DFT results

Task: estimate the OFR2 result for the (110) Y3Cu2Al surface (#123) (9.7 Å thick film).
Answer: electronic density of states near the Fermi level (within about 0.2 eV) 0.867 states/eV per atom

Q: What does GGA-PBEsol give for Sn substituting for Nb (12-fold site) in Nb5Se4 (#87) (1 in every 15 substituted)?
A: The electronic density of states near the Fermi level (within about 0.4 eV) is 0.599 states/eV per atom.

Q: What does HSEsol give for Au4Ag4GaSn (#5)?
A: The electronic density of states near the Fermi level (within about 0.4 eV) is 0.234 states/eV per atom and the enthalpy of mixing ΔH_mix from the C2/c end members Au2Ag2Ga and Au2Ag2Sn is 6.875 meV/atom.

Q: What does GGA-PBEsol give for Sc3CoIn2 (#123)?
A: The electronic density of states near the Fermi level (within about 0.2 eV) is 0.587 states/eV per atom, the spin polarization P close to the Fermi level is -6.51 % and the maximum local spin moment is 0.701 μ_B.

Task: estimate the r²SCAN result for the (110) CoPdNi2 surface (#123) (7.3 Å thick film).
Answer: workfunction 4.73 eV

Q: What does GGA-PBEsol give for a neutral Ag interstitial in Pd2AgSn (P4/mmm) (32-atom cell) (remark: doubtful: a label or description may not fit the structure that was computed)?
A: The electronic density of states near the Fermi level (within about 0.4 eV) is 0.417 states/eV per atom.

Task: estimate the WC result for La4YAu5 (#123) (remark: doubtful: it includes the strain energy of another functional's geometry).
Answer: heat of formation -0.75 eV atom⁻¹

Task: estimate the r²SCAN result for CaMg5As4 (P-3m1).
Answer: volume per atom 22.2 Å^3/atom

Task: estimate the HSE result for the (001) surface of NaHF2 (Pnnm) (8.6 Å film).
Answer: computed direct gap Eg,dir 8.568 eV

Q: What does r²SCAN give for BaRuP (#129)?
A: The heat of formation is -0.99 eV atom⁻¹.

Q: What does HSE give for Ge substituting for Si in CaHfSiO5 (#15) (1 in every 4 substituted)?
A: The computed largest eigenvalue gap in the neighborhood of the Fermi level is 6.368 eV and the computed gap between the highest occupied and lowest unoccupied levels is 6.368 eV.

Q: What does GGA-PBEsol give for the (110) surface of Ca2MgAu (P4/mmm) (10.2 Å film)?
A: The workfunction is 2.88 eV.